According to DFT (r2SCAN), Tl4SiO4 (space group I41/a) has a net magnetization of 0.00 μ_B/atom.
At the r2SCAN+rVV10 level, SnGd$_2$O$_4$ (space group Pnma) shows a mass density of 7.03 g/cc, an E$_{compound}$ − E$_{competing}$ phases of 92 meV/atom and a crystal binding energy relative to isolated atoms of 6.41 eV/atom.
According to r2SCAN+rVV10, SrCrSb (space group P4/nmm) has a mean atomic volume of 27.2 Å³/atom.
At the DFT (r2SCAN) level, MnCrTiC (space group P4/nmm) shows a mass density of 5.76 g/cc, a crystal binding energy relative to isolated atoms of 5.22 eV/atom and a total DOS at the Fermi energy of 0.523 per eV per atom.